Calculated properties

compound	symmetry	functional	V/N [Å3/atom]
Ru2Co4NiPtAl8	I4/mmm	HSE06	12.2
TiV3C2P2	P3m1, No. 156	r²SCAN	11.4
GaAl4P2As3	I-4m2, No. 119	GGA-PBEsol	21.8
Hf2TaZr3GaBi2	Amm2	AM05	21.3
VPdAg	C2/c, No. 15	GGA-PBEsol	14.5
CsCaHCl2	P4/mmm, No. 123	MS0	27.9
VMo2	Cmcm, No. 63	r²SCAN	14.8
InAl2Ga3Te3Se3	Cm, No. 8	PET-OMAD-S+D3(BJ) (machine-learned potential)	26.1
ZrVCuAgGa4	Pmm2	GGA-PBEsol	15.6
MgHg4Se2S2Te	C2, No. 5	GGA-PBEsol	27.9
La2Ir2ZnPd	C2/m	PET-OMAD-S (machine-learned potential)	18.8
Ag2In2SSe3	C2, No. 5	r²SCAN	27.1